Computed values

Within PBEsol, MnFe3Co2 (Cmmm) is found to have an atomic volume of 11 Å³/atom.